[HSE06] Rb2CdO2 (P21/c): computed band gap = 1.7 eV
[r2SCAN+rVV10] Sc3Ta3Ru8Sn2 (Pm-3m): cell volume per atom = 16 Å³/atom
[r2SCAN+rVV10] NaTeOF5 (P1): E_form = -2.2 eV per atom
[BEEF-vdW] Ca3Pd15Bi2 (P63/mmc), interstitial hydrogen atom: binding energy of a single interstitial H atom = 0.50 eV, relaxation volume of one H interstitial = 2.8 Å3, change in the cell's net magnetic moment due to a single hydrogen interstitial = 0.00 Bohr magnetons
[r2SCAN] Mg9In2O12 (C2/m): shear elastic modulus = 108 GPa, Young modulus = 262 GPa
[r2SCAN] Co2VSi (Fm-3m), dilute Cu solute: enthalpy of dissolution per Cu atom = -0.26 eV, enthalpy of solution of Cu at saturation = -0.26 eV, ΔV_rel(Cu) = -0.4 Å3, solution enthalpy difference (at saturation minus from the element) = 0.00 eV
[r2SCAN+rVV10] Mg2In2Se5 (R3m): exfoliation energy (E_exf) = 36.5 meV/Å^2, exfoliation energy excluding the vdW contribution = 22.4 meV/Å^2
[PBEsol] Y2NiSi3 (Fddd): crystal density = 4.94 g/cm^3, decomposition energy (negative if stable) = 3 meV per atom, total DOS at the Fermi energy = 0.42 per eV per atom
[r2SCAN] Sm2GeSb (Cmcm) (remark: 4f moments left out): magnetic moment = 0.0 μB per atom
[r2SCAN+U] Ba7Bi7O18 (P-1): crystal density = 7.61 g/cm^3, decomposition energy (negative if stable) = 41 meV per atom
[r2SCAN+rVV10] Ta2O5 (Imma): Wulff-shape surface energy Σγ_hkl A_hkl/ΣA_hkl = 0.83 J m-2, percentage area of the main crystallographic form in the equilibrium habit = 24 %, degree of flatness of the equilibrium particle shape = 1.36, elongation ratio of the Wulff shape = 1.15, sphericity of the equilibrium crystal shape = 0.92, formation energy ΔEf for a 5 nm crystallite = -2.930 eV per atom
[r2SCAN] Y4InN3 (P63/mmc), neutral In vacancy: total magnetic moment change ΔM upon vacancy formation = 0.00 Bohr magnetons
[r2SCAN] LaAl2 (P6/mmm): magnetic moment = 0.0 μB per atom
[revTPSS] Cu2RuCl5 (Cm): cell volume per atom = 21 Å³/atom
[r2SCAN] Pr6Dy9H4O15F11 (Amm2) (remark: 4f levels left out): computed band gap = 2.9 eV
[r2SCAN+rVV10] α-Cs2MoO4 (Pnma): E_form = -2.3 eV per atom [measured: formation enthalpy -1514.6 kJ/mol (rhombic, 298 K)]
[r2SCAN+rVV10] Cs2ZnInBi2 (P-4m2): cell volume per atom = 38 Å³/atom
[r2SCAN] Cs4Ta3VN8 (P-4), (112) surface (remark: may be polar): specific surface energy = 1.4 J m-2
[PBEsol] Ti3MoGa4 (I4/mmm): incompressibility = 146 GPa
[r2SCAN] K5Cr8S16 (R-3m): incompressibility = 29 GPa
[r2SCAN] Th2TaVN6 (P21/c), (010) face: specific surface energy = 1.3 J m-2
[r2SCAN] YFe3Si2 (P6/mmm): cell volume per atom = 14 Å³/atom
[r2SCAN] VRe3N2 (P-6m2): shear elastic modulus = 243 GPa, Young modulus = 605 GPa
[r2SCAN] ScHfN (P3m1): magnetic moment = 0.1 μB per atom